We ran GGA-PBEsol on Cd5HgSSe5 [P3m1] (remark: doubtful: the gap is so narrow that the bands may be inverted) and found that its mh* (harmonic average over directions) is 0.083 m0.